Simulation summary

At the HSE06-D3(BJ)//r2SCAN+rVV10 level, the reaction MoCl5 → MoCl4* + Cl* at a full inhibitor layer of aniline (bound by aniline + OH* → C6H6N* + H2O; 3.3 per nm²), less one molecule per cell, on hydroxylated hexagonal La2O3(0001), with 10.0 OH per nm² (1.20 nm² cell) (remark: not checked against measurements; a product has no bond to the surface, and might desorb; a surface atom is drawn up, over an unknown barrier; other bonds change too; the slab has a lower form; the surface has many forms, and lower ones may exist) shows a reaction energy before product desorption, relative to the separated reactants of -4.09 eV.
At the transition-state theory on optB88-vdW//r2SCAN+rVV10 level, the reaction [C7H8N]* + Ru(tmm)(CO)3 → [C7H8N]Ru(tmm)(CO)2* + CO (Ru(tmm)(CO)3 = tricarbonyl(trimethylenemethane)ruthenium) at a full inhibitor layer of p-toluidine (bound by toluidine → C7H8N* + ½ H2; 1.9 per nm²) on clean ruthenium (0001) surface (1.57 nm² cell, gas at 10 Pa) (remark: not checked against measurements; an unconfirmed saddle; with estimated vibrations) shows a common logarithm of the net per-site reaction rate in s⁻¹ at 150 °C, competition from other reactions ignored of -11.1, a common logarithm of the net per-site reaction rate in s⁻¹ at 250 °C, competition from other reactions ignored of -9.2 and a common logarithm of the net per-site reaction rate in s⁻¹ at 350 °C, competition from other reactions ignored of -7.9.
According to optB88-vdW//r2SCAN+rVV10, triethylaluminium adsorbed on a full inhibitor layer of butanethiol (bound by BuSH → C4H9S* + ½ H2; 6.1 per nm²), less one molecule per cell, on clean tungsten (110) surface (1.48 nm² cell) (remark: not checked against measurements; its electronic state is in doubt; the reference layer relaxed to a lower form) has a molecular adsorption energy, E(surface + molecule) − E(surface) − E(molecule) of -0.74 eV.
According to HSE06-D3(BJ)//r2SCAN+rVV10, the reaction Ru(EtCp)* + H2 → RuH* + EtCpH on Cu2O(100) with 5.6 bridging OH per nm² (a model of copper's native oxide), carrying the product of O-H* + Ru(EtCp)(NC4H4) → O-Ru(EtCp)* + pyrrole (1.43 nm² cell) (remark: not checked against measurements; a spin crossing wasn't calculated; the precursor's own reaction is doubtful) has an activation energy Ea referenced to the adsorbed state of 1.25 eV, a transition-state energy referenced to the reactants at infinite separation of 1.11 eV and a highest barrier measured from an on-path minimum of 1.03 eV.